DFT (PBEsol) predicts that polar orthorhombic (Pca21) Hf0.5Zr0.5O2 with Zn on 6.25% of the cation sites and compensating vacancies on 3.12% of the O sites (stress-free, one quasi-random Hf15Zr15Zn2O62 cell, uniform polarization reversal with the polar and spacer layers swapping roles) (remark: not checked against measurements) has a switching barrier of 48.7 meV per formula unit, an energy of the reversed state relative to the start, with the dopants left in place of 37.6 meV per formula unit and a spontaneous polarization (half the charge switched along c) of 45.2 μC/cm².

r²SCAN+rVV10 predicts that wurtzite Al0.75Sc0.25N with O on 12.5% of the anion sites and compensating vacancies on 4.17% of the cation sites (stress-free, one quasi-random Al34Sc12N42O6 cell, lowest unconstrained path found for polarization reversal in 48 formula units) (remark: not checked against measurements) has a switching barrier of 69.4 meV per formula unit.

r²SCAN+rVV10 gives polar orthorhombic (Pca21) ZrO2 with Sr on 3.12% of the cation sites and compensating vacancies on 1.56% of the O sites ((111) film at +2% biaxial strain, one quasi-random Zr31SrO63 cell, uniform polarization reversal with oxygen crossing the cation planes, through Pbcm) (remark: not checked against measurements) a switching barrier of 139.5 meV per formula unit, an energy of the reversed state relative to the start, with the dopants left in place of -0.3 meV per formula unit, a spontaneous polarization (half the charge switched along c) of 68.7 μC/cm² and a spontaneous polarization (normal to the film) of 39.1 μC/cm².

DFT (LDA) gives polar Pca2₁ Hf0.5Zr0.5O2 containing Ga on 6.25% of cation sites together with compensating O-site vacancies on 1.56% of O sites (zero stress, one Hf15Zr15Ga2O63 SQS supercell, coherent switching path through the t-phase) (remark: not checked against measurements; the tetragonal structure is distorted) a switching barrier of 44.3 meV per formula unit, an energy of the reversed state relative to the start, with the dopants left in place of 36.3 meV per formula unit and a spontaneous polarization (half the charge switched along c) of 47.9 μC/cm².

DFT (LDA) gives polar Pca2₁ ZrO2 containing Ca on 3.12% of cation sites together with compensating O-site vacancies on 1.56% of O sites ((001) film, -2% biaxial strain, Zr31CaO63 SQS cell, homogeneous polarization switching via the tetragonal phase) (remark: not checked against measurements) a switching barrier of 27.2 meV per formula unit, an energy of the reversed state relative to the start, with the dopants left in place of 16.8 meV per formula unit and a spontaneous polarization (half the charge switched along c) of 55.2 μC/cm².

r²SCAN+rVV10 predicts that polar orthorhombic (Pca21) HfO2 with Y on 3.12% of the cation sites, Gd on 3.12% of the cation sites and compensating vacancies on 1.56% of the O sites (stress-free, one quasi-random Hf30YGdO63 cell, uniform polarization reversal with the polar and spacer layers swapping roles) (remark: not checked against measurements; another path to the same state is lower) has a switching barrier of 94.3 meV per formula unit.

DFT (r2SCAN) gives Ga-substituted wurtzite Al0.75Sc0.25N (16.7% cation-site substitution) (ε = +3% (biaxial), (0001) film, Al28Sc12Ga8N48 SQS supercell, collective wurtzite-to-wurtzite inversion via the layered-hexagonal geometry) (remark: not checked against measurements) a switching barrier of 162.4 meV per formula unit and an energy of the reversed state relative to the start, with the dopants left in place of 4.3 meV per formula unit.

DFT (PBEsol) gives polar orthorhombic (Pca21) Hf0.5Zr0.5O2 with Ca on 6.25% of the cation sites and W on 6.25% of the cation sites (stress-free, one quasi-random Hf14Zr14Ca2W2O64 cell, uniform polarization reversal through the tetragonal structure) (remark: not checked against measurements) a switching barrier of 35.3 meV per formula unit, an energy of the reversed state relative to the start, with the dopants left in place of -8.6 meV per formula unit and a spontaneous polarization (half the charge switched along c) of 53.2 μC/cm².

r²SCAN+rVV10 predicts that polar orthorhombic (Pca21) HfO2 with Sc on 12.5% of the cation sites and Nb on 12.5% of the cation sites (stress-free, one quasi-random Hf24Sc4Nb4O64 cell, uniform polarization reversal with the polar and spacer layers swapping roles) (remark: not checked against measurements) has a switching barrier of 74.0 meV per formula unit, an energy of the reversed state relative to the start, with the dopants left in place of 2.7 meV per formula unit and a spontaneous polarization (half the charge switched along c) of 55.0 μC/cm².

r²SCAN+rVV10 gives Pca2_1 Hf0.5Zr0.5O2:Ge with 3.12% Ge on the cation sublattice and 1.56% uncompensated O vacancies on the O sublattice (zero stress, one Zr16Hf15GeO63 SQS supercell, coherent switching path through the t-phase) (remark: not checked against measurements) a switching barrier of 46.1 meV per formula unit, an energy of the reversed state relative to the start, with the dopants left in place of 28.7 meV per formula unit and a spontaneous polarization (half the charge switched along c) of 48.2 μC/cm².

DFT (PBEsol) predicts that Lu-substituted wurtzite GaN (33.3% cation-site substitution) (fully relaxed, one Ga32Lu16N48 SQS, lowest unconstrained polarization switching pathway found for 48 f.u.) (remark: not checked against measurements) has a switching barrier of 68.1 meV per formula unit.

DFT (LDA) gives polar orthorhombic (space group No. 29) Hf0.5Zr0.5O2 co-substituted with La (12.5% of cation sites) and Ti (6.25% of cation sites) plus compensating O-site vacancies (3.12% of O sites) (fully relaxed, one Hf13Zr13La4Ti2O62 SQS, lowest unconstrained polarization switching pathway found for 32 f.u.) (remark: not checked against measurements) a switching barrier of 33.7 meV per formula unit.

DFT (LDA) gives wurtzite AlN with In on 8.33% of the cation sites ((0001) film at 0% biaxial strain, one quasi-random Al44In4N48 cell, uniform polarization reversal through the layered hexagonal structure) (remark: not checked against measurements) a switching barrier of 449.1 meV per formula unit, an energy of the reversed state relative to the start, with the dopants left in place of 0.0 meV per formula unit and a spontaneous polarization (half the charge switched along c) of 133.9 μC/cm².

DFT (r2SCAN) gives Sc-substituted wurtzite AlN (41.7% cation-site substitution) (fully relaxed, one Al28Sc20N48 SQS, uniform switching through the layered hexagonal (P6_3/mmc) structure) (remark: not checked against measurements; probably an upper bound) a switching barrier of 53.7 meV per formula unit.

DFT (PBEsol) predicts that polar orthorhombic (space group No. 29) ZrO2 co-substituted with Al (3.12% of cation sites) and Gd (3.12% of cation sites) plus compensating O-site vacancies (1.56% of O sites) (fully relaxed, one Zr30AlGdO63 SQS, lowest unconstrained polarization switching pathway found for 32 f.u.) (remark: not checked against measurements) has a switching barrier of 14.6 meV per formula unit.

DFT (PBEsol) predicts that Gd-substituted wurtzite AlN (16.7% cation-site substitution) (ε = 0% (biaxial), (0001) film, Al40Gd8N48 SQS supercell, collective wurtzite-to-wurtzite inversion via the layered-hexagonal geometry) (remark: not checked against measurements) has a switching barrier of 387.1 meV per formula unit and an energy of the reversed state relative to the start, with the dopants left in place of 6.3 meV per formula unit.